DFT results

- CsTb7Ni4Cu12Si14As2 (P4/mmm, tetragonal): DFT-r2SCAN (remark: 4f moments left out) net magnetization 0.0 μB/atom
- Na3LiWO5 (P-1): DFT-r2SCAN net magnetization 0.0 μB/atom
- BaMg2Bi2 (P-3m1): r2SCANh net magnetization 0.0 μB/atom
- PbCu16Zn7Ge7SiS32 (P1): r2SCANh net magnetization 0.0 μB/atom
- KB4C2N3 (Cmcm, orthorhombic): DFT-r2SCAN net magnetization 0.0 μB/atom
- KPd4Se2F4 (P-42m, tetragonal): DFT-r2SCAN net magnetization 0.0 μB/atom
- Sn2GeS6 (P-31m, trigonal): r2SCAN+rVV10 net magnetization 0.0 μB/atom
- ZnTe (P63mc): r2SCAN+rVV10 net magnetization 0.0 μB/atom
- BaMg2Al2N4 (P4/m, tetragonal): DFT-r2SCAN net magnetization 0.0 μB/atom
- HfTiC (F-43m, cubic): DFT-r2SCAN net magnetization 0.0 μB/atom
- Li8Ti16B40H2Cl (R-3m): DFT-r2SCAN net magnetization 0.0 μB/atom
- Sc6As5Te (C2/m, monoclinic): DFT-r2SCAN net magnetization 0.0 μB/atom
- Ni2Fe3RhO8 (C2/m, monoclinic): r2SCAN+U net magnetization 0.1 μB/atom
- GdTi4C2O4 (Cmcm): DFT-r2SCAN (remark: the magnetic order is undecided) net magnetization 0.6 μB/atom
- TiGe (Fm-3m): DFT-r2SCAN net magnetization 0.0 μB/atom
- K3GaAs2 (Ibam, orthorhombic): HSE06+D3 net magnetization 0.0 μB/atom
- Rb7LiPb8O12 (P1, triclinic): DFT-r2SCAN net magnetization 0.0 μB/atom
- TiNi (I4_1/amd, tetragonal): DFT-r2SCAN net magnetization 0.0 μB/atom
- EuRhGaGe (Pnma, orthorhombic): DFT-r2SCAN (remark: the magnetic order is undecided) net magnetization 0.0 μB/atom
- CdCON2H4Cl2 (P-1, triclinic): r2SCAN+rVV10 net magnetization 0.0 μB/atom
- Li2CuPSe4 (I-4, tetragonal): DFT-r2SCAN net magnetization 0.0 μB/atom
- NaCl-type BaO: SCAN net magnetization 0.0 μB/atom
- K2CoO3 (Cmcm): DFT-r2SCAN net magnetization 0.0 μB/atom
- Sc3PtCuAgSn2Sb (P3m1, trigonal): DFT-r2SCAN net magnetization 0.0 μB/atom